Simulation summary

Q: What does LDA on r²SCAN+rVV10 geometries give for the 180° domain wall parallel to (112̄0) in CuI (wurtzite, P6_3mc) (the armchair inversion boundary) (remark: not checked against measurements; a lower form on the path isn't counted)?
A: The γDW is 26.9 mJ/m² and the domain-wall sideways-motion barrier per unit area (entire wall advancing one step) is 84.0 mJ/m².

Task: estimate the r²SCAN+rVV10 result for the 180° domain wall on (010) in polar orthorhombic (Pca21) HfO2 (with the tetragonal pattern kept and the polar layers shifted by half a cell, at -2% biaxial strain across the polar axis) (remark: not checked against measurements).
Answer: γDW 455.7 mJ/m², coherent domain-wall motion barrier per step, with O kept in its cation tetrahedron 130.6 mJ/m², field that eliminates the Peierls barrier for rigid wall motion at 0 K, with oxygen retained in its cation tetrahedron 5.9 MV/cm, difference in polarization between the two sides of the wall, O staying in its cation tetrahedron 120.4 μC cm⁻² and expansion normal to the domain wall 9 pm

Q: What does r²SCAN+rVV10 give for the 180° domain wall parallel to (213̄0) in AlN (wurtzite, P6_3mc) (an IDB* with a kink every 2½ cells, whose step moves those kinks, at +1% biaxial strain across the polar axis) (remark: not checked against measurements)?
A: The γDW is 277.8 mJ/m², the domain-wall sideways-motion barrier per unit area (entire wall advancing one step) is 180.9 mJ/m², the zero-barrier field for rigid domain-wall motion at 0 K is 25 MV/cm and the ΔP between the adjacent domains is 260.3 μC cm⁻².

Q: What does DFT-r2SCAN give for the 180° domain wall parallel to (101̄0) in CdSe (wurtzite, P6_3mc) (the zigzag inversion boundary IDB*) (remark: not checked against measurements)?
A: The γDW is 93.4 mJ/m², the domain-wall sideways-motion barrier per unit area (entire wall advancing one step) is 170.3 mJ/m² and the ΔP between the adjacent domains is 96.8 μC cm⁻².

Q: What does r²SCAN+rVV10 give for the 180° domain wall on (100) in polar orthorhombic (Pca21) ZrO₂ (with the tetragonal pattern kept and the polar layers shifted by half a cell, strained across the polar axis by -1.5% along a and 0% along b) (remark: not checked against measurements)?
A: The γDW is 363.9 mJ/m², the difference in polarization between the two sides of the wall, O staying in its cation tetrahedron is 112.0 μC cm⁻² and the expansion normal to the domain wall is -4 pm.

Task: estimate the DFT-PBEsol result for the 180° domain wall parallel to (112̄0) in CuBr (wurtzite, P6_3mc) (the armchair inversion boundary) (remark: not checked against measurements).
Answer: γDW 9 mJ/m², domain-wall sideways-motion barrier per unit area (entire wall advancing one step) 56.4 mJ/m² and ΔP between the adjacent domains 60.4 μC cm⁻²

Task: estimate the PBEsol on r²SCAN+rVV10 geometries result for the 180° domain wall parallel to (213̄0) in Al₀.₅₈₃Ga₀.₄₁₇N (wurtzite, P6_3mc) (an IDB* with a kink every 2½ cells, whose step moves those kinks, one random arrangement of 216 sites) (remark: not checked against measurements).
Answer: γDW 325 mJ/m²

Task: estimate the PBEsol on r²SCAN+rVV10 geometries result for the 180° domain wall on (010) in polar orthorhombic (Pca21) Hf₀.₈₇₅Ti₀.₁₂₅O₂ (with the tetragonal pattern reversed and the polar layers in register, which is locally Pbca, one random arrangement of 168 sites) (remark: not checked against measurements).
Answer: γDW -16 mJ/m² and mean barrier for the wall to move one step, held flat (with oxygen crossing the cation plane) 215 mJ/m²

Q: What does DFT-PBEsol give for the 180° domain wall on (110) in polar orthorhombic (Pca21) Hf₀.₅Zr₀.₅O₂ (with the tetragonal pattern reversed and the polar layers in register, cations ordered in planes that alternate along c) (remark: not checked against measurements)?
A: The γDW is 159.8 mJ/m², the wall-migration energy barrier for a single step of the entire wall, with O moving across the cation plane is 50.5 mJ/m² and the ΔP across the wall, with O crossing the cation plane is 134.1 μC cm⁻².

Task: estimate the r²SCAN+rVV10 result for the 180° domain wall parallel to (112̄0) in GaN (wurtzite, P6_3mc) (the armchair inversion boundary, at +4% biaxial strain across the polar axis) (remark: not checked against measurements).
Answer: γDW 308.4 mJ/m², domain-wall sideways-motion barrier per unit area (entire wall advancing one step) 240.5 mJ/m², zero-barrier field for rigid domain-wall motion at 0 K 22 MV/cm and ΔP between the adjacent domains 240.5 μC cm⁻²

Q: What does HSE06 on r²SCAN+rVV10 geometries give for the 180° domain wall on (010) in polar orthorhombic (Pca21) Hf₀.₅₀₀Zr₀.₅₀₀O₂ (with the tetragonal pattern reversed and the polar layers in register, which is locally Pbca, one random arrangement of 168 sites) (remark: not checked against measurements)?
A: The γDW is -3 mJ/m² and the mean barrier for the wall to move one step, held flat (with oxygen crossing the cation plane) is 268 mJ/m².

Q: What does HSE06 on r²SCAN+rVV10 geometries give for the 180° domain wall parallel to (101̄0) in BN (wurtzite, P6_3mc) (the zigzag inversion boundary IDB*, at +2% biaxial strain across the polar axis) (remark: not checked against measurements)?
A: The γDW is 753.4 mJ/m² and the domain-wall sideways-motion barrier per unit area (entire wall advancing one step) is 1652.7 mJ/m².